First-principles data

| Compound | Symmetry | System | Functional | Remark | Result |
|---|---|---|---|---|---|
| interstitial F at the coincidence interface of Al-terminated θ-CuAl2(001) with two sheets of graphene | - | 1 solute per 1.08 nm², 3:20 surface-cell coincidence, twist 15°, graphene strain 3.5% and -0.4% | r2SCAN+rVV10 | not checked against measurements; an idealized interface, with no sites tried inside the graphene | free-surface segregation energy from an interstitial site in bulk CuAl2 (negative if bound), solute on the CuAl2 fracture surface -1.41 eV |
| L12 LuAl3 | - | r2SCAN-relaxed structure | HSE06 + Boltzmann transport with a constant relaxation time | the same calculation in r2SCAN missed its lab check on Hall coefficients for a constant mean free path | ordinary RH (295 K, B → 0) -2.56 ×10⁻¹⁰ m³/C |
| monoclinic ZrO2 | - | complex formed by H at an interstitial site and H at an interstitial site (H_i–H_i), defect charge +1, electron spin 1/2, point symmetry ~C1 | r2SCAN on HSE06 geometries | this charge is never the stable one | total spin-up minus spin-down population of the H atoms 0.01 electrons; total spin-up minus spin-down population of the O atoms 0.29 electrons; total spin-up minus spin-down population of the Zr atoms 0.70 electrons |
| amorphous ternary oxide containing indium and gallium in a mole ratio of 1 to 5 | - | 14 O atoms (those within 4 Å of the defect) at an O vacancy holding one H (charge -1; as H on metal; the missing O was bonded to 3 Ga; nearest metals Ga at 1.9 Å, Ga at 2.0 Å, Ga at 2.6 Å, Ga at 3.2 Å and Ga at 3.4 Å) | r2SCAN | not checked against measurements; a learned potential made the glass; metals trap two of the electrons, and in HSE06 such forms are almost never as stable as charge +1; without the cell's charged background, about 0.2 eV higher per unit of positive charge | average initial-state O 1s core-level binding energy shift relative to the same atoms in the defect-free structure -0.21 eV |
| a-In–Ga–Zn–O with cation ratio In:Ga:Zn = 5:1:3 | - | O atom (bonded to 4 In; 2.92 Å from the defect) at interstitial H (charge +1; as a hydroxyl; nearest metals Zn at 2.4 Å, In at 2.6 Å, Ga at 2.6 Å, In at 2.8 Å and In at 3.1 Å) | LAK on r2SCAN geometries | such values missed their lab check; a learned potential made the glass | ¹⁷O NMR quadrupolar coupling parameter C_Q -0.77 MHz |
| CH3C(C)CH adsorbed on the Ru(0001) surface precovered with 2.0 × 10^14 CN/cm² | - | 1.02 nm² surface supercell | rev-vdW-DF2 | - | Bader net charge Q_ads -0.72 e; work function shift upon adsorption -0.55 eV; wavenumber of the stiffest harmonic adsorbate mode 3028 cm-1 |
| the reaction Sc(CH3NC(CH3)NCH2)(Me-amd)2* → Sc(Me-amd)2* + CH3NC(CH3)NCH2* on Sc/Si-terminated ScSi(010) (axes c < a < b) | - | Me-amd: N,N'-dimethylacetamidinate | RPBE//rev-vdW-DF2 | this method puts whole depositions too far uphill; the program warned about an electronic state | reaction energy at infinite separation of the adsorbed species -0.52 eV |
| ZrTe3 | P21/m | r2SCAN structure, axes b < a < c | r2SCAN + Boltzmann transport with a constant mean free path | this method missed its lab check; without dispersion, so weakly bound layers or chains may lie too far apart; a component's sign depends on the scattering that is assumed; so anisotropic that a polycrystal's value can lie far from the mean; numerically unsure, as it hardly conducts in one direction | directional mean of the ordinary Hall coefficient for ωcτ ≪ 1 at 295 K (RH < 0 for electrons) -23.1 ×10⁻¹⁰ m³/C |
| amorphous Al2O3 with 7.2 OH per nm² | - | reaction Mo(CO)6 → Mo(CO)5* + CO at a full inhibitor layer of acetic acid (bound by AcOH + OH* → C2H3O2* + H2O; 5.4 per nm²), 1.11 nm² cell, gas at 10 Pa | transition-state theory on rev-vdW-DF2//r2SCAN+rVV10 | not checked against measurements; a surface atom is drawn up, over an unknown barrier; an unconfirmed saddle; one patch of a glass that a learned potential made; the reference layer relaxed to a lower form; the slab has a lower form; with estimated vibrations | log10 of the site-normalized net reaction rate in s⁻¹ at 150 °C, with competing channels neglected -27.1; log10 of the site-normalized net reaction rate in s⁻¹ at 250 °C, with competing channels neglected -21.9; log10 of the site-normalized net reaction rate in s⁻¹ at 350 °C, with competing channels neglected -18.3 |
| ScAl3 | #221 | unsupported (111) film with a thickness of 0.71 nm, made, thickness 3 ML, temperature 300 K, current direction [1-21] | PBEsol on rescaled r2SCAN geometries | not checked against measurements | ballistic conductance per unit width at E − EF = -0.2 eV 4.77 G₀/nm; ballistic conductance per unit width at E − EF = -0.1 eV 2.66 G₀/nm; ballistic conductance per unit width at E − EF = +0.1 eV 4.52 G₀/nm; ballistic conductance per unit width at E − EF = +0.2 eV 5.14 G₀/nm |
| the gas-phase reaction ZnCl(OEt) → ZnCl + OEt | - | - | PBE0-D3(BJ) | - | Zn-O bond length to the leaving ligand in the reactant 1.756 angstrom; summed Wiberg-Mayer bond order to the departing ligand 0.47; relaxed force constant of the breaking bond 358 N/m; Bader charge of the leaving ligand in the reactant -0.59 e; vertical bond dissociation energy, electronic energy only 342 kJ/mol |
| sinoite (Si2ON2) | - | substitutional As on the O site (As_O) | HSE06 | - | dNN(As–N) at q = +3 2.09 angstrom; As displacement from the ideal lattice site, charge state +3 2.06 angstrom; dNN(As–N) at q = +2 2.19 angstrom; As displacement from the ideal lattice site, charge state +2 1.31 angstrom; dNN(As–Si) at q = +1 2.22 angstrom; As displacement from the ideal lattice site, charge state +1 1.11 angstrom |
| amorphous In-Ga-Zn oxide (In:Ga:Zn = 5:1:6) | - | In atom (with a share of the trapped electrons; neighbours O at 2.10, 2.29 and 2.31 Å; nearest metal In at 3.26 Å; 1.68 Å from the defect) at an O vacancy holding one H (charge -1; as H on metal; the missing O was bonded to 1 In, 1 Ga and 1 Zn; nearest metals In at 1.7 Å, In at 2.0 Å, In at 2.3 Å, Zn at 2.3 Å and Zn at 3.7 Å) | r2SCAN | such values missed their lab check, which had only other elements; a learned potential made the glass; the structure isn't a minimum in HSE06; metals trap two of the electrons, and in HSE06 such forms are almost never as stable as charge +1 | C_Q (e²qQ/h) of ¹¹⁵In -257 MHz; quadrupolar asymmetry parameter ηQ 0.77 |
| Cl atom loss from gas-phase PCl2⁻ to give PCl⁻ | - | - | ωB97M-V//ωB97X-D3(BJ) | not checked against measurements | ΔE_diss(0 K) 3.84 eV |
| the gas-phase dissociative electron attachment e⁻ + HfH(NMe2)3 → HfH(NMe2)2 + NMe2⁻ | - | - | B2GP-PLYP-D3(BJ)//ωB97X-D3(BJ) | not checked against measurements | Eth (thermochemical, 0 K) 3.93 eV |
| amorphous In-Ga-Zn oxide (In:Ga:Zn = 1:1:4) | - | Zn atom (bonded to 4 O; 3.98 Å from the defect) at interstitial H (charge -1; as H on metal; nearest metals Zn at 1.6 Å, Zn at 1.7 Å, Zn at 2.9 Å, Ga at 3.2 Å and In at 3.5 Å) | LAK on r2SCAN geometries | such values missed their lab check; a learned potential made the glass; usually not the lowest form at this charge; includes a lasting rearrangement of the glass | ⁶⁷Zn quadrupolar coupling constant C_Q 24.4 MHz |
| a-InGaZnO4 (cooling rate 270 K/ps) | - | Zn atom (neighbours O at 1.93, 2.10 and 2.13 Å; H at 1.62 Å; nearest metal Zn at 2.87 Å; 1.62 Å from the defect) at an O vacancy holding two H (charge +2; as one H on metal and a hydroxyl; the missing O was bonded to 3 Zn; nearest metals Zn at 1.8 Å, Zn at 2.2 Å, Zn at 2.5 Å, Zn at 3.2 Å and In at 3.7 Å) | LAK ΔSCF on r2SCAN geometries | not checked against measurements; a learned potential made the glass; without the cell's charged background, about 0.2 eV higher per unit of positive charge | XPS chemical shift ΔEb of the Zn 2p level relative to its mean in the defect-free film 0.82 eV |
| P + Br system (two neutral atoms in free space) | - | for the lowest state found, signed by the polarity of the bromine end | scalar-relativistic r2SCAN | - | dipole at 0.2 Å internuclear separation 1.95 D; dipole at 0.25 Å internuclear separation -1.63 D; dipole at 0.3 Å internuclear separation -2.43 D; dipole at 0.35 Å internuclear separation -0.39 D; dipole at 0.4 Å internuclear separation -0.28 D; dipole at 0.45 Å internuclear separation -0.24 D |
| beta-Si3N4 | #176 | substitutional Zr on the Si site (Zr_Si), defect charge q = 0, n_def = 1 × 10^20 cm^-3, T = 300 K, RTA solution | r2SCAN + T-matrix and Boltzmann transport | this method missed its lab check; may not be converged in the phonon mesh; this method makes the pure crystal's conductivity far too high | frequency up to which the spectral thermal conductivity integrates to 50% of κ_lat 2.6 THz; phonon MFP at 50% thermal conductivity accumulation 300 nm |
| Nb(CH3O) surface species on a NbSi2(10-12) slab with silicon termination | - | - | rev-vdW-DF2 | this method missed its lab check | E_f (vs. Nb(s), CH4(g), H2O(g), H2(g)) -0.52 eV |
| fluorine loss from adsorbed SiHF (SiHF* → SiH* + F*) on the Si/Ti-terminated C54-TiSi2(131) slab with bulk axes a < b < c | - | - | r2SCAN+rVV10//rev-vdW-DF2 | not checked against measurements | reaction energy at infinite separation of the adsorbed species -0.56 eV |
| interstitial O in amorphous In-Ga-Zn-O with an In:Ga:Zn atomic ratio of 2:1:3 | - | at a site where it rests at charge 0 as a peroxide ion, with O bonded to In at 2.16 Å, In at 2.25 Å, In at 2.29 Å, and O bonded to Zn at 2.07 Å, Zn at 2.10 Å | r2SCAN | a learned potential made the glass; not checked against measurements, and a related check on crystals missed; one site in one model; includes a lasting rearrangement of the glass | (0/−2) defect level above the top of the valence band 0.49 eV |
| polar orthorhombic ZrO2 containing Sn on 6.25% of cation sites and uncompensated V_O on 1.56% of O sites | - | fully relaxed, single Zr30Sn2O63 SQS | r2SCAN+rVV10 | - | average transverse effective charge Z*T of Sn 4.05 e; average transverse effective charge Z*T of Zr 5.38 e; average transverse effective charge Z*T of O -2.69 e |
| Ni5P2 | #185 | - | r2SCAN+rVV10//rev-vdW-DF2 | not checked against measurements; has imaginary modes | harmonic Gibbs free energy of formation at 200 °C from solid Ni and black phosphorus -0.482 eV/atom; harmonic Gibbs free energy of formation at 300 °C from solid Ni and black phosphorus -0.485 eV/atom; harmonic Gibbs free energy of formation at 400 °C from solid Ni and black phosphorus -0.488 eV/atom |